At the HSE06 level, one N atom replacing one O atom in amorphous In-Zn oxide (In:Zn atomic ratio 1:3) (former O site (originally 3 × Zn at 1.93/1.96/2.19 Å, 1 × In at 2.17 Å)) (remark: a learned potential made the glass; not checked against measurements, and a related check on crystals missed; a single hole may be bound too weakly; one site in one model) shows a donor ionization energy (1+/0) of 0.30 eV, a (0/1-) charge transition level below the CBM of 0.55 eV, a (1+/0) charge transition level above the VBM of 1.77 eV and an acceptor ionization energy (0/1-) of 1.52 eV.
According to binary-encounter-Bethe (BEB) theory on Hartree-Fock orbitals with an ωB97M-V threshold, gaseous SiHEt2 (name: diethylhydridosilicon) (remark: not checked against measurements) has a total cross section for ionization by electron impact at 8 eV of 0.133 Å², a total cross section for ionization by electron impact at 10 eV of 0.534 Å², a total cross section for ionization by electron impact at 12 eV of 0.979 Å², a total cross section for ionization by electron impact at 15 eV of 2.34 Å², a total cross section for ionization by electron impact at 20 eV of 5.73 Å² and a total cross section for ionization by electron impact at 30 eV of 10.6 Å².